Crystal	Space group	System	Method	Remark	Result	observed
KYRuH6	F-43m	Ba substituting for K, 1 in 8	r²SCAN	-	lattice constant a 7.326 Å; mean distance from the doped site to its 12 nearest neighbours 2.634 Å; change in volume per atom 1.676 %	-
Hf₂Ta₂Se₇Te	Pm	Taᵢ[0] defect, 24 atoms per supercell	r²SCAN-L	-	density of states within about 0.4 eV of the Fermi level 0.362 states/eV per atom	-
Cd₂HgSe₂Te	Imm2	-	PBEsol	-	lowest optical phonon at the zone centre (negative if imaginary) 22.66 cm⁻¹	-
CdZn₄Se₂Te₃	Cm	-	r²SCAN	-	volume 27.3 Å³ per atom	-
Y₂Ir₃Zn	R3̄m	Ir_Zn[0] defect, 24 atoms per supercell	r²SCAN	-	mean outward shift of the defect site's first shell of neighbours 0.011 Å; largest shift of a host atom 0.016 Å	-
α-GeS	-	-	HISS	-	calculated widest gap near the Fermi level 1.972 eV; calculated gap between filled and empty levels 1.972 eV	band gap = 1.65 eV
Zr₂IrP(010) slab	P2₁/m	7.6 Å thick layer	HSE06	-	calculated band gap 0.00 eV	-
H4CdCN2OCl2	P-1	P substituting for O, 1 in 4	revM06	-	calculated gap between filled and empty levels 3.680 eV; net spin moment of the cell 1 μB; largest spin moment on one atom 0.374 μB	-
TlPbBr₃(100) slab	Cmcm	8.7 Å thick layer	HISS+SOC	-	calculated band gap 3.32 eV	-
Ca₂Pd₄Ga₃Sn	P4̄m2	Sn_Pd[0] defect (site 2 of 3), relative to the pure elements, supercell of 30 atoms	r²SCAN+SOC	doubtful: it includes the strain energy of another functional's geometry	formation energy 1.28 eV	-
Sc₂RhGa₈	Cmmm	Y_Sc defect, substituted fraction x = 1/6	LDA	doubtful: it includes the strain energy of another functional's geometry	substitution energy -0.05 eV	-
HfTi₄C₅	I4/m	v_Ti[0] defect, relative to the pure elements, supercell of 40 atoms	PET-MAD-S 1.6 (machine-learned potential)	-	formation energy 8.90 eV	-